DFT results

Calculations on Ag₂Al [Cm] with r²SCAN yield an E_form of -0.04 eV/atom.

With HSE06, we obtain for CsNaTe [P-6m2] an E_form of -1.07 eV/atom.

Calculations on ordered ScZn₀.₇₅Mg₀.₂₅ [R-3m] with BLYP (remark: doubtful: it includes the strain energy of another functional's geometry) yield an E_form of -0.29 eV/atom.

With GAM, we obtain for AlCuPt₂ [Fm-3m] an E_form of -0.62 eV/atom.

Calculations on CaCuLa₂ [R-3m] with PET-OMat-S (machine-learned potential) yield an E_form of 0.06 eV/atom.

Calculations on Pb6S3Se2Te [P3m1] with MACE-MPA-0 (machine-learned potential) yield an E_form of -0.43 eV/atom.

Calculations on In4N3As [Pmm2] with optB88-vdW yield an E_form of 0.03 eV/atom.

Calculations on C₃Mo₄ [Cmmm] with SCAN+rVV10 yield an E_form of -0.01 eV/atom.

Calculations on GaSc₂Si₂ [P4/mbm] with PBEsol yield an E_form of -0.73 eV/atom.

With LDA, we obtain for Co₄Ta₆TiV [Amm2] an E_form of -0.26 eV/atom.

Calculations on CdMgTe₇Zn₅ [R3m] with HSE06 yield an E_form of -0.66 eV/atom.

Calculations on BrCdI₂K [P4/mmm] with PBEsol yield an E_form of -1.12 eV/atom.